Ca1 O8 Sn3 Sr1 (#8) by B3LYP => V/N 14.8 Å³ per atom
F6 Nb1 Zn1 (#149), ε<sub>biax</sub> = +0.8% in the (0001) plane by r2SCAN => V/N 12.9 Å³ per atom
La1 N1 Sb1 Zn1 (#160) by MACE-MPA-0 (machine-learned potential) => VRH shear modulus G 16.07 GPa, Young's modulus (Voigt–Reuss–Hill average) 44.14 GPa, second-order elastic constant C<sub>11</sub> 76.31 GPa, second-order elastic constant C<sub>12</sub> 56.54 GPa, second-order elastic constant C<sub>13</sub> 43.21 GPa, second-order elastic constant C<sub>33</sub> 85.38 GPa
Al3 Co1 Ni1 Ru1 (#99), ε<sub>biax</sub> = +2% in the (001) plane by r2SCAN (remark: doubtful) => ρ<sub>0</sub> × λ (∥ c) 27.45 10⁻¹⁶ Ω m²
Au (Fm-3m) by WC => average DOS within approximately ±0.2 eV of the Fermi level 0.287 states/eV per atom, Fermi-surface average of v<sub>F</sub> 13.25 10⁵ m/s, orientationally averaged unscreened plasma frequency 8.868 eV, direction-averaged ρλ 8.405 10⁻¹⁶ Ω m²; vs measured: plasma energy 9 eV (Drude, interband term separate)
Ge1 Mg4 Se5 (#87), ε<sub>biax</sub> = +1% in the (001) plane by r2SCAN => lowest Γ-point phonon frequency excluding acoustic modes (imaginary reported as negative) -53.04 1/cm, average electronic part of the relative permittivity 9.602, n<sub>avg</sub> (long-wavelength limit, mean over directions) 3.099
Ag3 Ca1 In1 Sr1 (#8) by r2SCAN => calculated band gap 0.00 eV
Ni1 Sc2 Zn1 (#123) by PBEsol+DMFT => maximum long-time d-shell magnetic moment in the paramagnetic phase 0.072 Bohr magnetons, maximum equal-time d-shell moment 1.021 Bohr magnetons, quasi-particle mass in units of the bare band mass 1.085